DFT results

Formula	Symmetry	System	Functional	Remark	Result	lab value
YAlO2S	P4mm	-	LAK	-	strong-absorption onset (α = 10 μm⁻¹) 5.194 eV; reflectivity at 589 nm 12.72 %; index of refraction at 589 nm 2.109; k (589 nm) 0.000; index of refraction at 193 nm 2.851; k (193 nm) 0.856	-
BaZn₂Si₂O₇	Cmcm	-	r2SCAN	-	strong-absorption onset (α = 10 μm⁻¹) 5.793 eV; reflectivity at 589 nm 6.930 %; index of refraction at 589 nm 1.715; k (589 nm) 0.000; index of refraction at 193 nm 1.935; k (193 nm) 0.249	-
NaLiSnTeO₆	R3	-	DD-PBE0	-	strong-absorption onset (α = 10 μm⁻¹) 6.763 eV; reflectivity at 589 nm 6.651 %; index of refraction at 589 nm 1.695; k (589 nm) 0.000; index of refraction at 193 nm 2.019; k (193 nm) 0.042	-
YSF	P4/nmm	on the lattice of NdSF	r2SCAN	-	strong-absorption onset (α = 10 μm⁻¹) 3.861 eV; reflectivity at 589 nm 18.27 %; index of refraction at 589 nm 2.493; k (589 nm) 0.006; index of refraction at 193 nm 1.855; k (193 nm) 2.215	-
ordered Cd₀.₅Zn₀.₅Te	P4̄m2	uniaxially strained by +3% along [110]	HSEsol	-	strong-absorption onset (α = 10 μm⁻¹) 2.759 eV; reflectivity at 589 nm 25.85 %; index of refraction at 589 nm 3.059; k (589 nm) 0.164; index of refraction at 193 nm 1.899; k (193 nm) 2.306	-
Ac₂HfN₂Se₂	I4/mmm	keeping the Ac₂HfN₂S₂ lattice	revPBE0	-	strong-absorption onset (α = 10 μm⁻¹) 3.774 eV; reflectivity at 589 nm 21.60 %; index of refraction at 589 nm 2.737; k (589 nm) 0.000; index of refraction at 193 nm 3.088; k (193 nm) 1.379	-
SnPbSeTe	P4/nmm	(001) in-plane biaxial strain of -0.75%	TASK	-	strong-absorption onset (α = 10 μm⁻¹) 1.132 eV; reflectivity at 589 nm 53.39 %; index of refraction at 193 nm 0.815; k (193 nm) 1.535	-
Sr3MoO6	C2/m	at 10 GPa	r2SCAN	-	strong-absorption onset (α = 10 μm⁻¹) 3.287 eV; reflectivity at 589 nm 16.24 %; index of refraction at 589 nm 2.350; k (589 nm) 0.000; index of refraction at 193 nm 1.807; k (193 nm) 0.090	-
KFeF6	R-3	on the lattice of KOsF6	HSE06	doubtful: the result may have an error that comes from the set-up or the analysis	strong-absorption onset (α = 10 μm⁻¹) 3.998 eV; reflectivity at 589 nm 7.002 %; index of refraction at 589 nm 1.720; k (589 nm) 0.000; index of refraction at 193 nm 1.672; k (193 nm) 0.500	-
MgGeS₃	Pnma	-	r2SCAN	-	strong-absorption onset (α = 10 μm⁻¹) 1.419 eV; reflectivity at 589 nm 37.06 %; index of refraction at 589 nm 3.425; k (589 nm) 1.480; index of refraction at 193 nm 2.278; k (193 nm) 2.155	-
Sb₂S₂Se	Immm	-	mBJ	doubtful	strong-absorption onset (α = 10 μm⁻¹) 0.797 eV	-
Rb₂Ag₂ZrSe₄	C222	P = 4 GPa	LAK	-	strong-absorption onset (α = 10 μm⁻¹) 2.958 eV; reflectivity at 589 nm 20.07 %; index of refraction at 589 nm 2.623; k (589 nm) 0.000; index of refraction at 193 nm 1.962; k (193 nm) 1.225	-
ZrSeTe	I2₁2₁2₁	uniaxially strained by +1% along [010]	M06-2X	-	strong-absorption onset (α = 10 μm⁻¹) 4.263 eV; reflectivity at 589 nm 15.94 %; index of refraction at 589 nm 2.329; k (589 nm) 0.000; index of refraction at 193 nm 2.171; k (193 nm) 1.650	-
La₂MoWN₆	R3	keeping the Lu₂MoWN₆ lattice	PBEsol	-	strong-absorption onset (α = 10 μm⁻¹) 1.307 eV; reflectivity at 589 nm 44.58 %; index of refraction at 589 nm 4.225; k (589 nm) 1.787; index of refraction at 193 nm 2.096; k (193 nm) 1.410	-
CdHg₃Zn₃S₇	R3m	-	HSE06	-	strong-absorption onset (α = 10 μm⁻¹) 2.860 eV; reflectivity at 589 nm 20.81 %; index of refraction at 589 nm 2.651; k (589 nm) 0.246; index of refraction at 193 nm 2.840; k (193 nm) 1.256	-
HfZrMo₄O₁₆	C2	(001) in-plane biaxial strain of -0.5%	r2SCAN	-	strong-absorption onset (α = 10 μm⁻¹) 3.701 eV; reflectivity at 589 nm 17.27 %; index of refraction at 589 nm 2.422; k (589 nm) 0.000; index of refraction at 193 nm 2.067; k (193 nm) 1.189	-
rock-salt MgTe	-	uniaxially strained by -0.5% along [001]	mBEEF	-	strong-absorption onset (α = 10 μm⁻¹) 2.991 eV; reflectivity at 589 nm 25.92 %; index of refraction at 589 nm 3.075; k (589 nm) 0.000; index of refraction at 193 nm 1.745; k (193 nm) 2.782	-
Na₂Li₂TiS₂O₂	C2/m	-	TASK	-	strong-absorption onset (α = 10 μm⁻¹) 2.372 eV; reflectivity at 589 nm 17.10 %; index of refraction at 589 nm 2.381; k (589 nm) 0.239; index of refraction at 193 nm 1.530; k (193 nm) 0.985	-
RbAgSiCl₆	P312	P = 4 GPa	r2SCAN	-	strong-absorption onset (α = 10 μm⁻¹) 5.519 eV; reflectivity at 589 nm 8.843 %; index of refraction at 589 nm 1.847; k (589 nm) 0.000; index of refraction at 193 nm 2.246; k (193 nm) 0.307	-
PbZrF6	Cmme	-	r2SCAN	-	strong-absorption onset (α = 10 μm⁻¹) 6.109 eV; reflectivity at 589 nm 7.096 %; index of refraction at 589 nm 1.726; k (589 nm) 0.000; index of refraction at 193 nm 2.186	-
LaSO	Cmce	-	PBEsol	-	strong-absorption onset (α = 10 μm⁻¹) 3.212 eV; reflectivity at 589 nm 22.29 %; index of refraction at 589 nm 2.788; k (589 nm) 0.058; index of refraction at 193 nm 2.482; k (193 nm) 1.384	-
tausonite (SrTiO₃)	-	applied [001]–[110] shear of +1.5%	LAK	-	strong-absorption onset (α = 10 μm⁻¹) 3.215 eV; reflectivity at 589 nm 17.90 %; index of refraction at 589 nm 2.467; k (589 nm) 0.000; index of refraction at 193 nm 1.641; k (193 nm) 0.761	unstrained SrTiO3 (Pm-3m): refractive index = 2.409 (single crystal, at 589 nm)
CO₂	R3̄m	-	HSE06+D3	-	strong-absorption onset (α = 10 μm⁻¹) 10.04 eV; reflectivity at 589 nm 3.193 %; index of refraction at 589 nm 1.435; k (589 nm) 0.000; index of refraction at 193 nm 1.549; k (193 nm) 0.000	CO2 (cubic): refractive index = 1.4 (at 589 nm, solid CO2)
Y₂Ga₄ScAlN₈	Amm2	uniaxially strained by -1% along [001]	HLE16	-	strong-absorption onset (α = 10 μm⁻¹) 4.030 eV; reflectivity at 589 nm 17.89 %; index of refraction at 589 nm 2.466; k (589 nm) 0.000; index of refraction at 193 nm 2.426; k (193 nm) 1.892	-